Simulation summary

Calculations on the recoil ejection of Mo from the surface of bare β-Mo2N(001) (Mo sitting 0.43 Å below the top atom, 2-fold coordinated to substrate N, one run after a 7.835 eV kick straight out along the normal, lateral cell area 1.44 nm², 0 K) with r²SCAN molecular dynamics yield an outward normal displacement of Mo at t = 162.01 fs of 3.53 angstrom and an outward normal displacement of Mo at t = 206.92 fs of 4.02 angstrom.
Calculations on the recoil ejection of Mo from the surface of pristine Mo(110) after an uptake of 3.6 F atoms nm⁻² (θ = 0° kick along the outward normal to Mo, 8.331 eV, anchored by 10 Mo-Mo and 1 Mo-F bonds, 1.43 Å below the highest atom, 0.84 nm² cell, 0 K, single trajectory) with r²SCAN molecular dynamics yield an outward normal displacement of Mo at t = 137.81 fs of 3.51 angstrom, an outward normal displacement of Mo at t = 177.04 fs of 4.00 angstrom and an outward normal displacement of Mo at t = 229.35 fs of 4.53 angstrom.